Crystal	Space group	Functional	Remark	Energy relative to the ordered Fmm2 structure [meV atom⁻¹]
Na4Mg2SeS3	P1	LAK	doubtful: it includes the strain energy of another functional's geometry	0.250
ordered In0.5Al0.5As0.75P0.25	P1	PBEsol+D3(BJ)	doubtful: it includes the strain energy of another functional's geometry	0.885